Q: What does transition-state theory on r²SCAN+rVV10 give for the reaction Si-CH3 + NH3 → Si-NH2 + CH4 of one molecule with one Si-CH3 bond in hydrogenated amorphous SiCN with 39 atomic percent hydrogen (simulated as Si₃₆N₂₂C₂₈H₅₄) (scission of one 1.87 Å bond chosen for its low-lying transition state, with 2 N and 2 C around the attacked silicon and 3 H and 1 Si around the leaving carbon, whose other bonds lie 109°, 110° and 114° from it) (remark: not checked against measurements; the glass is a bond-switching model; no tunnelling or back reaction)?
A: The lg A at 900 °C (prefactor A in s⁻¹, incl. ZPVE contribution) is 12.2.